Computed values

| Compound | System | Theory | Remark | Core-level Zr 3d5/2 binding-energy shift (relative to the substrate's own line) [eV] |
|---|---|---|---|---|
| hydroxylated m-ZrO2(-111) at a bridging OH coverage of 4.5 nm⁻² | surface Zr atom (bonded to 7 O, and to O of the adsorbate; 1.7 Å below the adsorbate-free surface's top heavy atom) beside intact adsorbed Si(nPr)(OMe)3, coverage 0.75 per nm² | PBEsol ΔSCF on r²SCAN+rVV10 geometries | its lab check passed, but had no case like this; a bond of the surface opens; less sure for a transition metal in a compound | 0.30 |